Calculated properties

At the r2SCAN+rVV10 level, C11H19NO [P-1] shows a m*_DOS (electrons) of 2.8 m_0, an effective density of states at the conduction band edge at room temperature of 1.2e+20 cm⁻³, an energy separation to the next conduction band of 0.30 eV, a hole effective mass of 5.6 m_0, a valence band DOS mass of 5.4 m_0 and a NV (300 K) of 3.2e+20 cm⁻³.

At the r2SCAN level, Na4Y3ScS8 [R-3m] shows a conduction-band effective mass of 0.80 m_0.

According to r2SCAN, Hf3Pt4Zn2 [C2/m] has a ΔHf of -0.93 eV atom⁻¹.

According to r2SCAN, monoclinic HfMo2O8 [C2/c] has a ⟨q_Bader⟩(Hf) of 2.79 e, a ⟨q_Bader⟩(Mo) of 2.79 e and a ⟨q_Bader⟩(O) of -1.05 e.

According to r2SCAN, RhIrGe2 [Pmn2_1] has an electronic density of states at the Fermi level N(EF) of 0.48 per eV per atom.

According to r2SCAN, MgZrPdCu [F-43m] has an average QTAIM atomic volume of Mg of 5.7 Å³, an average QTAIM atomic volume of Zr of 14.7 Å³, an average QTAIM atomic volume of Pd of 26.3 Å³ and an average QTAIM atomic volume of Cu of 20.4 Å³.

According to r2SCAN, Sc3Fe2Co7 [R-3m] has a ⟨q_Bader⟩(Sc) of 1.53 e, a ⟨q_Bader⟩(Fe) of -0.12 e and a ⟨q_Bader⟩(Co) of -0.62 e.

According to r2SCAN, Cs3Cd2F7 [I4/mmm] has a calculated lowest direct bandgap of 5.39 eV.